MACE-MPA-0 (machine-learned potential) gives the (010) facet of ordered Sn0.75Ge0.25Se [P2/c] (16.6 Å thick film) a surface energy of 0.2 J/m².
PBEsol gives Bi substituting for Sn in CaMgSn [P4/nmm] (1 in every 8 substituted) a substitution energy of 0.0 eV.
r2SCANh gives Sc substituting for La in double perovskite MgLa2TiO6 (1 in every 8 substituted) a calculated widest gap near the Fermi level of 4.642 eV and a calculated gap between filled and empty levels of 4.642 eV.
HSE06 gives the (010) surface of Fr2Na3I5 [C2/m] (7.4 Å film) a calculated smallest direct gap of 3.668 eV.
HSE12 predicts that Ba2GeNAs [P21/m] has a calculated band gap of 0.7 eV.
r2SCAN gives Hf5In3 [Cmmm] a lattice constant a of 8.716 Å, a lattice constant b of 9.003 Å and a lattice constant c of 4.410 Å.
HSE06 gives Sn substituting for As (site 1 of 3) in Al6PAs5 [C222] (1 in every 10 substituted) a calculated gap between filled and empty levels of 0.000 eV and a largest spin moment on one atom of 0.283 μB.
r2SCAN0 predicts that Se substituting for Sn in α-SnS [Pnma] (1 in 16) (remark: doubtful: the step to a band edge, which was taken from another method's bands, may not hold here) has a calculated widest gap near the Fermi level of 2.082 eV and a calculated gap between filled and empty levels of 2.082 eV. When undoped SnS (herzenbergite, Pnma) is measured, the band gap is 1.1 eV (indirect).
LDA gives Au4Ag2Sn3 [C2/m] (remark: doubtful: it includes the strain energy of another functional's geometry) a formation energy of -0.1 eV per atom.
rVV10 gives Bi substituting for Te in Pt2Se3Te [Pm] (1 in 4) a density of states within about 0.4 eV of the Fermi level of 0.321 states/eV per atom.
HISS predicts that the (110) facet of SrSbS2I [P2_1/m] (12.6 Å thick film) (remark: doubtful: it includes the strain energy of another functional's geometry) has a surface energy of 0.1 J/m².
HSE06 gives a neutral P vacancy (6-fold site) in ScNi6P4 [P-6m2] (33-atom cell) a density of states within about 0.4 eV of the Fermi level of 0.331 states/eV per atom.